1. cesium chloride (CsCl) (P63/mmc): GW (G0W0@PBE) calculated smallest direct gap 7.247 eV [lab value: CsCl (CsCl type, Pm-3m): band gap 8.3 eV (mostly low-temperature values)]
2. Ruddlesden-Popper barium orthostannate (I4/mmm), -0.8% uniaxial strain along [001]: HSE06@PBE calculated smallest direct gap 4.827 eV
3. cassiterite (tin dioxide): GW (G0W0@PBE) calculated smallest direct gap 2.367 eV [lab value: band gap 3.5 eV (n-type electrode)]
4. As1 B2 Sb1 (R3m), at 4 GPa: HSE06@PBE calculated smallest direct gap 2.330 eV
5. cubic perovskite cesium calcium fluoride (Pm-3m), at 6 GPa: HSE06 calculated smallest direct gap 9.858 eV
6. Al1 In2 N3 (P-3m1): PBE calculated smallest direct gap 0.992 eV
7. Au3 Cs1 S2 (P-3m1): r²SCAN calculated smallest direct gap 2.541 eV
8. Al2 As3 In1 (P3m1), on the lattice of GaAl2As3: HSE06@PBE calculated smallest direct gap 2.075 eV